Simulation summary

We ran r²SCAN+rVV10 on the Sb(0001)/TiO2-ended BaTiO3(001) interface and found that its interfacial separation is 2.28 Å.